[DFT-r2SCAN] Hf₂TaSi₂ [P4/mbm, tetragonal], (100) slab, thickness t = 6.8 Å: work function = 3.93 eV
[HSE12s] Sc₃CoCu₂ [Cmmm, orthorhombic], (010) slab, thickness t = 6.7 Å: net moment = 0.00 μB per atom
[DFT-PBEsol] In3GaP4 [R3m], neutral Ga vacancy (site 1 of 2), 48-atom cell, from the pure elements: defect formation energy = 4.16 eV
[DFT-PBEsol] Sr₂PtIn₆ [P-3m1, trigonal], (0001) slab, thickness t = 12.6 Å: work function = 4.21 eV
[DFT-PBEsol] Zr₄N₅, thin film exposing the (100) face, slab thickness of about 11 Å: lattice constant a = 4.445 Å, lattice constant b = 7.190 Å, mean distance to the nearest neighbour = 2.099 Å, height between the outermost atoms = 10.05 Å
[r2SCAN+D3(BJ)-ATM] MgCd₅Te₆ [Cm, monoclinic], (010) slab, thickness t = 20.6 Å: ionization potential = 5.66 eV
[PET-OMat-S (machine-learned potential)] In₇As₃Sb₄ [R3m, rhombohedral]: shear modulus (Hill average) = 19.28 GPa, Young's modulus (Hill average) = 49.90 GPa, elastic constant C11 = 70.03 GPa, elastic constant C12 = 28.43 GPa, elastic constant C13 = 21.80 GPa, elastic constant C33 = 79.03 GPa
[r2SCAN+rVV10] Ca2ScIn3O8 [Cm] (remark: doubtful: it includes the strain energy of another functional's geometry): energy of mixing from CaSc2O4 and CaIn2O4 in the Cmcm structure = 8.891 meV/atom
[DFT-HSE06] Be₂Re, thin film exposing the (10-10) face, ≈11 Å thick, Be → Ga substitution at the outermost Be sites: density of states within about 0.2 eV of the Fermi level = 0.274 states/eV per atom
[HSE12s] Pt₅Se₉Te [P3m1, trigonal], neutral interstitial Te, supercell of 45 atoms: density of states within about 0.4 eV of the Fermi level = 0.176 states/eV per atom
[DFT-PBEsol] CaMgCu [Pbcm, orthorhombic], (100) slab, thickness t = 11.4 Å: work function = 2.82 eV
[DFT-r2SCAN] InGa4P3As2 [I-4m2], O substituting for As, 1 in 6: substitution energy = -1.09 eV